First-principles data

[r²SCAN] 3C-silicon carbide (#216), (N_C + B_Si) complex: complex binding energy (positive = bound) for B_Si⁻ + N_C⁺ ⇌ (B_Si–N_C)⁰ = 0.89 eV
[r²SCAN] polar orthorhombic hafnium oxide (#29), (Sc_Hf + Sc_Hf) complex: complex binding energy (positive = bound) for Sc_Hf⁰ + Sc_Hf⁰ ⇌ (Sc_Hf–Sc_Hf)⁰ = 0.61 eV, complex binding energy (positive = bound) for Sc_Hf⁻ + Sc_Hf⁻ ⇌ (Sc_Hf–Sc_Hf)²⁻ = -0.16 eV
[HSE] hexagonal gallium nitride, (Hᵢ + B_Ga) complex: complex binding energy (positive = bound) for p-type limit, EF = Ev = 1.42 eV, complex binding energy (positive = bound) for EF = Ev + Eg/2 = 1.47 eV, complex binding energy (positive = bound) for n-type limit, EF = Ec = 0.74 eV, complex binding energy (positive = bound) for neutral pair from neutral constituents = 1.47 eV
[HSE] α-alumina, (Si_Al + Cl_O) complex (remark: Cl_O–Si_Al(-2) has rearranged away from the named sites; the host may rearrange around Cl_O–Si_Al(-2); the host may rearrange around Cl_O(-1)): complex binding energy (positive = bound) for Cl_O⁻ + Si_Al⁻ ⇌ (Cl_O–Si_Al)²⁻ = 2.28 eV